Calculated properties

According to RPBE, an ordered alloy with P substituting for 1 of 16 Ge atoms in Ge (Fd3̄m) (modeled as electrically neutral Ge₁₅P in a R3m cell) has a mean lattice parameter ⟨a⟩ (host-cell basis) of 5.819 Å. At the TASK level, near-interface V_Ga, fully strained (pseudomorphic) Al₀.₅Ga₀.₅N on GaN(0001) (in GaN, 1.6 Å from interface 2 (GaN (0001̄), N face, against Al₀.₅Ga₀.₅N), 4 N neighbours) (remark: one site in one model; the defect moves or rebonds away from this site; not converged with the cell's size; a broken-symmetry spin state; the same calculation in HSE06 missed its lab check) shows a U_eff = E(q+1) + E(q−1) − 2E(q) at q = +2 of -0.64 eV. At the DD-PBE0 on HSE06 geometries level, a Zr–H defect pair (Zr_Hf–Hᵢ) in monoclinic HfO₂ (charge 0, spin 1/2, about C1 symmetry, nucleus: Hf with 7 O at 2.04 to 2.26 Å, 5.67 Å from the atom with the most spin) (remark: this charge is never the stable one) shows a Voronoi atomic spin population ρ of 0.004 electrons. At the HSE06+D3(BJ) level, an O vacancy in the near-interface region of amorphous Al₂O₃ on a single WSe₂ layer (a-Al₂O₃ side, 2.1 Å from interface 2, site with 3 Al nearest neighbors) (remark: one site in one model; not converged with the cell's size; a lower structure may be missing; this method missed its lab check) shows an ε(+2/0) − E_VBM (monolayer WSe₂) of 0.12 eV, a (+2/0) charge transition level relative to the monolayer WSe₂ CBM, measured downward of 1.63 eV, an E(+2/0) − EV, with EV of amorphous Al₂O₃ of 2.37 eV and a (+2/0) charge transition level below the CBM of amorphous Al₂O₃ of 3.07 eV. According to transition-state theory with Eckart tunneling on ωB97M-V//ωB97X-D3(BJ), the gas-phase protolysis Nb((CH3)3CN)(N(CH3)2)3 + H2O2 → Nb((CH3)3CN)(N(CH3)2)2(OOH) + HN(CH3)2 (remark: this method missed its lab check on rates; part of the path wasn't followed, so the barrier may be higher; overstated, as the saddle lies below the reactants) has a log10 per-collision reaction probability (HPL, 100 °C) of -1.3, a log10 per-collision reaction probability (HPL, 200 °C) of -2.2, a log10 per-collision reaction probability (HPL, 300 °C) of -2.8 and a log10 per-collision reaction probability (HPL, 400 °C) of -3.2. According to HSE06//r2SCAN+rVV10, the removal of one surface atom as H2O(g) on originally bare (010) face of alpha-MoO₃ after uptake of 5.4 HBr molecules per square nanometer (surface unit cell of 1.29 nm²) (remark: not checked against measurements; a rebuilt layer, which a real surface needn't reach; an upper bound; the slab may be too thin) has an energy required for removal at the least strongly held site found, any ligands being taken from the surface of 1.48 eV. At the BEEF-vdW on rev-vdW-DF2 geometries level, an ordered monolayer of the carboxylic acid C12H25NO2 (R-COOH → RCOO* + H*, R = 11-aminoundecyl, H* on a surface anion) on clean α-Al₂O₃(0001) surface (grafting density 3.41 molecules/nm², 2 per simulation cell) (remark: not checked against measurements) shows an average reaction energy per adsorbate (uncoated surface and gas as reference, negative = favourable) of -2.97 eV. At the DFT (PBEsol) level, in-plane Si diffusion in the Σ5 (210)/[001] symmetric tilt GB of BCC W (remark: the same calculation in r2SCAN missed its lab check; may depend on the cell's width) shows an activation enthalpy of diffusion in the [001] direction, including any defect formation enthalpy of 3.45 eV, a change in diffusion activation energy from bulk to boundary (direction of lowest activation energy) of -1.53 eV and an activation energy of the triple product sδD_gb minus that of bulk diffusion (easiest direction) of -3.59 eV. At the HSE06 hybrid DFT level, an O atom (bonded to 2 Ge at 1.75 to 1.76 Å with an angle of 121°; 2.1 Å from the defect's centre; 0.7 Å into the amorphous GeO2 from the interface) at a Ge dangling bond (backed by two O and one Ge) with added F (charge 0; 1.7 Å into the amorphous GeO2 from the interface) in a stack of GeO2 on Ge(001) (model 2) (remark: one small model of the interface) shows a ground-state intrinsic atomic orbital (IAO) charge on the oxygen atom of -0.81 e. At the r2SCAN meta-GGA level, an ordered alloy with Ge substituting for 1 of 8 In atoms in InP (F4̄3m) (In₇GeP₈ (F4̄3m), uncharged cell, stretched in the [111] direction with all other strains free to relax) shows a min. Ge-P distance at max. stress (neighbors defined at zero strain) of 2.43 Å, a largest separation of initially neighbouring germanium and phosphorus atoms at the highest stress reached of 3.15 Å, a min. In-P distance at max. stress (neighbors defined at zero strain) of 2.53 Å and a largest separation of initially neighbouring indium and phosphorus atoms at the highest stress reached of 3.00 Å. According to PBEsol ΔSCF on r2SCAN+rVV10 geometries, a C atom (in C11H24N3Zr; bonded to 3 H and N; C-N 1.45 Å; one of 2 alike) of reacted ZrCp(NMe2)3 (turned into C11H24N3Zr (with H from the slab, on O)) on Si(100)-2×1 surface saturated with H–Si–Si–OH dimers, all oriented the same way within a row (surface coverage 0.85 nm⁻²) (remark: not checked against measurements; the surface is metastable, as it has a lower form; other products may be lower) has a C 1s core-level shift relative to C bonded to 3 H and N in gas-phase ZrCp(NMe2)3 of -1.54 eV. According to LAK on r2SCAN geometries, an In atom (neighbours O at 2.02, 2.06, 2.10, 2.16 and 2.28 Å; nearest metal Ga at 3.11 Å; 2.38 Å from the defect) at an O vacancy (charge +2; the missing O was bonded to 1 In and 2 Ga; nearest metals In at 2.4 Å, Ga at 2.5 Å, Ga at 2.6 Å, Ga at 2.8 Å and Ga at 3.2 Å) in amorphous In-Ga mixed oxide with a molar In-to-Ga ratio of 1:2 (remark: such values missed their lab check, which had only other elements; a learned potential made the glass; includes a lasting rearrangement of the glass) has a ¹¹⁵In nuclear quadrupole coupling constant (C_Q) of -293 MHz and a quadrupole asymmetry parameter η of 0.52. At the rev-vdW-DF2 level, the band of the Ru-O stretch of O bonded to C and Ru (2 modes per cell) at the reacting site before the step W(CO)5* → W(CO)4* + CO* (earlier: W(CO)6 dissociates at its bond to CO) on bare (0001)-oriented Ru (1.0 nm² supercell) (remark: such values missed their lab check in r2SCAN+rVV10) shows an intensity-weighted band centre (harmonic) of 315 cm⁻¹. According to ωB97X-D3(BJ), gaseous Zr(NHtBu)(OMe)3 (name: (tert-butylamido)trimethoxozirconium) has a Zr–N distance of 2.050 Å, a shortest centre–ligand Zr–O bond distance of 1.928 Å, a longest Zr(center)–O(ligand) distance of 1.939 Å, a narrowest N–Zr–O angle of 104 deg, a largest angle subtended at Zr by N and O of 111 deg and a minimum bond angle θ(O–Zr–O) of 109 deg. According to r2SCAN meta-GGA, a Zn atom (bonded to 4 O; to 5 O without the defect; 2.57 Å from the defect) at an O vacancy (charge 0; the missing O was bonded to 2 In and 2 Zn; nearest metals Zn at 1.6 Å, In at 1.9 Å, In at 2.4 Å, Zn at 2.6 Å and Ga at 3.3 Å) in In-Ga-Zn oxide (amorphous, 1:1:2 metal atomic ratio) (remark: such values missed their lab check; a learned potential made the glass) has a ⁶⁷Zn quadrupole coupling C_Q (eQV_zz/h) of 17.8 MHz and a quadrupole asymmetry parameter η of 0.75. At the DD-RSH-CAM level, W on Cd's site in zinc-blende CdTe (F-43m) shows a closest tungsten–tellurium distance, charge state +2 of 2.62 Å, a W off-site displacement, q = +2 of 0.06 Å, a closest tungsten–tellurium distance, charge state +1 of 2.69 Å and a W off-site displacement, q = +1 of 0.10 Å. According to HSE06 on r2SCAN geometries, an O atom (bonded to 3 Ga; 2.61 Å from the defect) at interstitial H (charge -1; as H on metal; nearest metals Ga at 1.6 Å, Ga at 1.7 Å, Ga at 2.8 Å, Ga at 3.0 Å and Ga at 3.1 Å) in amorphous Ga-Zn mixed oxide with a molar Ga-to-Zn ratio of 5:1 (remark: such values missed their lab check; a learned potential made the glass; usually not the lowest form at this charge) has a nuclear quadrupole coupling constant C_Q of ¹⁷O of 5.83 MHz. At the rev-vdW-DF2//r2SCAN+rVV10 level, the reaction O-SiH3* + MeNH2 → O-SiH2(NHMe)* + H2 (co-reactant's ligand exchange; following O-H* + SiH3(NiPr2) → O-SiH3* + HNiPr2; the grafted Si is bonded to one O of the surface) on α-cristobalite SiO₂(101) slab with 4.9 single Si–OH groups per square nanometer of surface (1.63 nm² surface cell) (remark: r2SCAN+rVV10 missed its lab check on barriers; a higher saddle may lie on the way) shows a ΔE‡ relative to the adsorbed reactants of 1.26 eV, an ETS relative to the separated reactants of 0.37 eV and a reverse activation energy relative to the adsorbed products of 1.26 eV. At the DFT (PBEsol) level, polar orthorhombic (Pca21) Hf0.5Zr0.5O2 with Sn on 6.25% of the cation sites ((001) film at -2% biaxial strain, one quasi-random Hf15Zr15Sn2O64 cell, uniform polarization reversal with the polar and spacer layers swapping roles) (remark: not checked against measurements) shows an energy barrier for polarization reversal of 60.9 meV per formula unit, an E_reversed − E_initial (dopants fixed in place) of 0.1 meV per formula unit and a Ps along c (ΔP/2) of 59.5 μC/cm2. According to DD-RSH-CAM, Mo-site Au (Au_Mo) in 2H-MoS₂ (remark: spin-orbit coupling matters here, and is left out; less sure for a partly filled d or f shell) has an E_CBM - E(-/0) of 0.70 eV. At the RPBE//rev-vdW-DF2 level, the reaction 134/5 CuAl(s) + [Cu(iPr-amd)]2(g) → 16/5 Cu9Al4(s) + 5/2 Al4C3(s) + 4 AlN(s) + 17/2 CH4(g) (iPr-amd: N,N'-diisopropylacetamidinate) (remark: this method missed its lab check, putting depositions too far uphill) shows a ΔE_elec of reaction of -13.80 eV, a reaction free energy ΔG(T = 200 °C, pi = 1 bar for each gas) of -19.03 eV, a reaction free energy ΔG(T = 300 °C, pi = 1 bar for each gas) of -19.90 eV and a reaction free energy ΔG(T = 400 °C, pi = 1 bar for each gas) of -20.79 eV. According to DD-PBE0, interstitial H in amorphous In-Mg-O with an In/Mg atomic ratio of 5/1 (site-averaged) (remark: a learned potential made the glass; not checked against measurements) has an E_CBM − ε(+1/-1) (hydride only for q = -1) of -0.98 eV. At the RPBE//rev-vdW-DF2 level, the reaction Si2H6* → 2 SiH3* on Ni/Si-terminated NiSi(010) (axes b < a < c) shows a TS energy vs. gas-phase reactant of -0.22 eV. At the optB88-vdW on rev-vdW-DF2 geometries level, an ordered monolayer of the silanetriol C11H27NO3Si (O-H* + R-Si(OH)3 → O-Si(OH)2R* + H2O, R = 11-aminoundecyl) on OH-terminated 4H-SiC(0001), one OH per outermost Si atom (grafting density 3.49 molecules/nm², 2 per simulation cell) (remark: not checked against measurements; on the hexagonally stacked one of this polytype's two terraces; the silanes aren't cross-linked) shows an average reaction energy per adsorbate (uncoated surface and gas as reference, negative = favourable) of -1.81 eV. According to DFT (PBEsol), orthorhombic Sc₃OsC₄ (Immm) (remark: not checked against measurements; the lattice has imaginary phonons at 295 K in one or more functionals) has a total Fermi surface area, summed over both spins of 18.2 Å⁻², a vF (Fermi-surface average) of 4.35 ×10⁵ m/s and a DOS at EF of 0.321 states/(eV atom). At the rev-vdW-DF2 level, CH₃OH* → CH₂OH* + H* on Mo(321) precovered with 9.0 CO/nm² (1.11 nm² surface supercell) (remark: the layer has a lower arrangement that the search missed; the search may have missed a lower arrangement of the layer) shows a length of the breaking C-H bond in the transition state of 1.64 Å, an absolute value of the transition-state imaginary frequency, frozen slab of 1004 cm⁻¹, a net atomic Bader charges summed over the adsorbate in the transition state of -0.08 e and a change in forward activation energy on including zero-point energy of -0.15 eV. At the r2SCAN meta-GGA level, an O atom (bonded to 1 In, 2 Ga and 1 Zn; 3.29 Å from the defect) at interstitial H (charge +1; as a hydroxyl; nearest metals In at 2.4 Å, In at 2.6 Å, Ga at 3.0 Å, In at 3.1 Å and In at 3.3 Å) in In-Ga-Zn oxide (amorphous, 3:2:1 metal atomic ratio) (remark: such values missed their lab check; a learned potential made the glass) shows a nuclear quadrupole coupling constant C_Q of ¹⁷O of 3.78 MHz and a quadrupole asymmetry parameter η of 0.39. At the DFT (PBEsol) level, vacancy-assisted diffusion of substitutional S on As sites in zinc-blende GaAs (F4̄3m) (path: the lowest for long-range travel, charge -2) (remark: a rival form or path lies close; the same calculation in r2SCAN missed its lab check) shows a volume of migration, defined as +∂Em/∂p of -10.3 Å3, a rate of change of the diffusion barrier with equibiaxial tensile strain in the (001) plane, lowest value over orientations of -30 meV/%, a highest slope of migration energy vs. tensile biaxial strain in the (001) plane among hop orientations of 118 meV/%, a min. dE_m/dε over orientations (uniaxial stress ∥ [110], tensile ε > 0) of -89 meV/% and a largest (most positive) strain coefficient of the migration energy among orientations, under uniaxial tension along [110] of 145 meV/%. According to RPBE//r2SCAN+rVV10, the reaction SiH4 → SiH3* + H* (dissociative adsorption) on Pt(111) surface, no adsorbates or surface termination groups (surface cell area 1.07 nm²) (remark: not checked against measurements; its electronic state is in doubt) has an energy of reaction from isolated reactants to product, at the best site identified of -1.03 eV. According to RPBE, a lone Mg ad-atom on Rh(111) (remark: the same calculation in r2SCAN+rVV10 missed its lab check on barriers) has an Ea for hopping along the fast-diffusion direction of 0.077 eV. At the HSE06 hybrid DFT level, a Mg–Mo defect pair (Mg_In–Mo_In) in bixbyite In₂O₃ (global-minimum configuration found for each charge state) (remark: the supercell may bias an open shell's anisotropy; not checked against measurements) shows a lower bound over defect orientations of the formation energy change per unit tensile biaxial strain in the (001) plane, charge +1, Fermi level at VBM of 60 meV/%, an upper bound over defect orientations of the formation energy change per unit tensile biaxial strain in the (001) plane, charge +1, Fermi level at VBM of 103 meV/%, a strain derivative of the defect formation energy for uniaxial stress along [110] (tensile strain positive), charge state +1, EF at the VBM, minimum over defect orientations of 8 meV/% and a formation energy change per unit tensile strain under [110] uniaxial stress, highest value over orientations, q = +1, EF at the valence band maximum of 38 meV/%. According to HISS, an O vacancy near the interface of Hf0.5Zr0.5O2/SiO2 on Si(001) (1.6 Å into the amorphous SiO2 from interface 2, the first interface of SiO2 with Hf0.5Zr0.5O2, at a site bonded to 2 Si, Fermi level at the VBM of Si, against O2 molecules) (remark: one site in one model; not checked against measurements) has a ΔHf (q = 0) of 5.50 eV.